formula	case	functional	remark	result
hexagonal cadmium selenide	Ag_Cd, growth conditions chosen to minimise the dopant's formation energy, chemical potentials of -0.16 eV (Ag) and -1.4 eV (Cd) referenced to the elements	r2SCAN+rVV10 with HSE06 band edges + a polaron self-interaction correction	not checked against measurements	defect formation energy ΔH_D,q (q = 0, E_F = E_V) 0.85 eV
α-cristobalite SiO2 (101) with silanol number α_OH = 4.9 nm⁻² (single silanols)	Ru atom (in a molecule with no bond to the surface; bonded to 10 C) of intact adsorbed (2,4-dimethylpentadienyl)(ethylcyclopentadienyl)ruthenium, coverage 0.61 × 10¹⁴ cm⁻²	r2SCAN ΔSCF on r2SCAN+rVV10 geometries	its lab check passed, but had no case like this; its calibration, in a metal, may not carry over; less sure for a transition metal in a compound	BE(Ru 3d5/2) relative to E_vac of the surface prior to adsorption (single-line experimental calibration) 285.99 eV
OH-terminated anatase TiO2(001) with 4.7 terminal OH groups per nm²	reaction O-H* + TiCl4 → O-TiCl3* + HCl (first ligand exchange), surface cell area 1.28 nm²	r2SCAN+rVV10	this method missed its lab check on barriers; other bonds change too	transition-state energy relative to the separated reactants -0.59 eV; E_b,rev referenced to the adsorbed products 0.03 eV
Mo(CO)6/Si(100)-p(2×2), clean surface with buckled dimers	adsorbed without dissociation, 0.85/nm²	r2SCAN+rVV10	at best metastable, as a reacted form is lower in r2SCAN+rVV10	adsorption-induced deformation energy of the surface 0.46 eV; deformation energy of the adsorbate 2.39 eV; interaction energy of the strained adsorbate and surface in the distortion/interaction analysis -3.53 eV; ΔE_c,nl on adsorption (nonlocal dispersion term) -0.45 eV